HSE predicts that an Ir-on-Hf substitution in monoclinic hafnium(IV) oxide (charge +2, spin 3/2, about C1 symmetry, nucleus: Ir with 6 O at 1.86 to 2.01 Å, part of the defect and with the most spin) (remark: transition-metal guests' couplings missed their lab check; the ground state is unsure; much of the isotropic part may be the PAW potential's error; the PAW potential made test molecules' isotropic parts too large; the orbital term is left out, and may be large; the isotropic part lacks core polarization; in a test radical the isotropic part was over 25% off the all-electron value) has a principal ¹⁹³Ir hyperfine coupling constant (smallest in magnitude) of -67.7 MHz, an intermediate-magnitude principal value of the ¹⁹³Ir hyperfine tensor of -71.6 MHz and a principal ¹⁹³Ir hyperfine coupling constant (largest in magnitude) of -73.0 MHz.
HSE predicts that interstitial Ir in α-quartz SiO2 (P3221) (charge 0, spin 1/2, about C1 symmetry, nucleus: Ir with 2 O at 1.97 to 2.11 Å and 1 Si at 2.25 Å, part of the defect and with the most spin) (remark: transition-metal guests' couplings missed their lab check; much of the isotropic part may be the PAW potential's error; the PAW potential made test molecules' isotropic parts too large; the orbital term is left out, and may be large; the isotropic part lacks core polarization; in a test radical the isotropic part was over 25% off the all-electron value) has a principal ¹⁹³Ir hyperfine coupling constant (smallest in magnitude) of 296 MHz, an intermediate-magnitude principal value of the ¹⁹³Ir hyperfine tensor of 328 MHz and a principal ¹⁹³Ir hyperfine coupling constant (largest in magnitude) of 345 MHz.